formula & symmetry & theory & intensity reflection coefficient at 450 nm [%] & intensity reflection coefficient at 550 nm [%] & intensity reflection coefficient at 633 nm [%] & intensity reflection coefficient at 650 nm [%] \\
\hline
La2Pd2GeP & #187 & r2SCAN meta-GGA & 38 & 38 & 42 & 43 \\
Zr2Co3Ge & #166 & r2SCAN meta-GGA & 59 & 55 & 56 & 57 \\